PBEsol ΔSCF on r2SCAN+rVV10 geometries run on (2×2)-O_hcp/Ru(0001) at θ_O = 0.25, surface Ru atom (bonded to O and 9 Ru, and to Sn of the adsorbate; 1.1 Å below the adsorbate-free surface's top heavy atom) beside intact adsorbed Sn(NMe2)4, 0.99 nm⁻² coverage (remark: its lab check passed, but had no case like this; at best metastable, as a reacted form is lower; a bond of the surface opens) finished: Fermi-referenced Ru 3d5/2 XPS binding energy calibrated to a single measured peak = 279.99 eV, ruthenium 3d5/2 core-electron binding energy shift (ΔCEBE) from the same level in the substrate = -0.01 eV
PBEsol ΔSCF on r2SCAN+rVV10 geometries run on bare, unpassivated (110) RuAl, surface Ru atom (bonded to 6 Al and 4 Ru, and to Mg of the adsorbate; level with the adsorbate-free surface's top heavy atom; one of 2 alike) beside reacted MgCp2 (split into C5H5Mg (on Al and Ru) and C5H5 (on Ru)), 1.00 nm⁻² coverage (remark: its lab check passed, but had no case like this; its calibration, in a metal, may not carry over; other products may be lower) finished: Fermi-referenced Ru 3d5/2 XPS binding energy calibrated to a single measured peak = 278.55 eV